DFT results

[DFT (r2SCAN)] Σ3 (112) symmetric tilt grain boundary about the [1-10] axis in CsCl-type RuAl, with Mg substituting for Al, GB solute coverage = 1.15 atoms nm⁻² (remark: not checked against measurements): segregation energy from the same sort of site in bulk RuAl (negative if bound) at the most stable site = -0.34 eV